* Cs2Zn3ZrF12 (R-3m), (0001) biaxial strain, ε = +3.6%: hybrid DFT (HSE06) theoretical smallest direct gap 6.047 eV